Computed values

[r2SCAN] cubic Li3IrH6 (Im-3m, no. 229), (100)-oriented surface: surface energy γ = 0.17 J m-2
[r2SCAN+U] Cu3VO4 (Pnma): volume per atom = 11.6 Å³ per atom
[r2SCAN] trigonal NaLiZr4N6 (P3112, no. 151), (2-1-14)-oriented surface: surface energy γ = 1.13 J m-2
[r2SCAN] orthorhombic Li2LaOs2O7 (Cmc21, no. 36), (111)-oriented surface: surface energy γ = 1.06 J m-2
[r2SCAN+rVV10] monoclinic LiYGeS3 (P21/m, no. 11): volume per atom = 23.1 Å³ per atom
[r2SCAN] orthorhombic YMgO (Cmce, no. 64): energy cost of the most favourable interchange of two atoms of different species = 2.62 eV
[DD-r2SCANH with spin-orbit coupling] trigonal TlIn2(BO3)3 (P-3c1, no. 165): DD-r2SCANH minimum direct gap minus fundamental gap = 0.60 eV
[r2SCAN] orthorhombic CaSc2Te4 (Pnma, no. 62): magnetic moment per atom = 0.00 Bohr magnetons per atom
[r2SCAN] tetragonal ordered BeTe0.25Se0.75 (I-42m, no. 121): shear modulus = 52 GPa, Young modulus = 127 GPa
[G0W0@r2SCAN] trigonal CaY8MgSi6O26 (P3, no. 143): calculated QP gap at the G0W0 level = 7.11 eV
[r2SCAN] orthorhombic Ce4CuO9 (Fmmm, no. 69): crystal density = 6.97 g/cc, E_compound − E_competing phases = 47 meV atom⁻¹, cohesive energy = 6.49 eV/atom
[r2SCAN+rVV10] trigonal KY2Zr3N6 (P-3m1, no. 164): weighted surface energy γ̄ (Wulff shape) = 1.18 J m-2, proportion of the equilibrium particle surface occupied by the dominant facet type = 63 %, flatness of the Wulff polyhedron = 1.91, degree of elongation of the equilibrium particle shape = 1, Wulff shape sphericity Ψ = 0.79, energy of formation of a 5 nm nanocrystal = -1.677 eV/atom
[r2SCAN] TiRh2Cu (P42/mmc), (001) surface: surface energy γ = 2.40 J m-2
[r2SCAN+rVV10] orthorhombic CrSiTeO8 (C2221, no. 20): volume per atom = 15.1 Å³ per atom
[r2SCAN+rVV10] tetragonal Ga2BiSb (I-42d, no. 122): E_form = -0.10 eV/atom
[r2SCAN] orthorhombic Ta2AlB2 (Pmmn, no. 59): volume per atom = 11.9 Å³ per atom